DFT results

We ran r2SCAN+rVV10 on the Mössbauer hyperfine parameters of 193Ir in InIrCl6 (C2) and found that its Ir Mössbauer isomer shift with respect to iridium metal is -1.87 mm/s. We ran r2SCAN on Ca3Pt7Au2 (R-3m) and found that its formation energy is -0.80 eV atom⁻¹. We ran r2SCAN on Ba5Er2Al2ZrO13 (P6_3/mmc) and found that its nearest-neighbour bond length d(Al–O) is 1.72 angstrom, its nearest-neighbour bond length d(Zr–O) is 2.09 angstrom, its nearest-neighbour bond length d(Er–O) is 2.21 angstrom and its nearest-neighbour bond length d(Ba–O) is 2.74 angstrom. We ran r2SCAN on HfPd4Zn2Ga (P4/mmm) and found that its position of the reflectivity dip is 580 nm and its R_min at the reflectivity dip is 39 %.